Computed values

According to r2SCAN on HSE06 geometries, substitutional vanadium on the Zn site in wurtzite zinc oxide (charge +2, spin 1/2, about Cs symmetry, nucleus: Zn with 4 O at 1.93 to 2.09 Å, 3.31 Å from the atom with the most spin, mean of 2 alike) has a CQ(⁶⁷Zn) of 21.9 MHz and a local spin population from Voronoi analysis of 0.004 electrons.